## a free-standing (-101) film of 8 cation layers cut from monoclinic (P21/c) Hf0.5Zr0.5O2, Hf and Zr in alternate planes, with 3 × (O replaced by NH) on each face per 35 Å² cell
one-shot HSE06 on r2SCAN+rVV10 orbitals and geometries results
remark: not checked against measurements; sensitive to the arrangement of H
ionisation energy change ΔIE from the bare film (bulk band-edge reference, two-face average): -1.24 eV